Computed values

crystal; symmetry; theory; shear elastic modulus [GPa]; elastic modulus [GPa]
γ-MoC; P-6m2; r²SCAN; 254; 618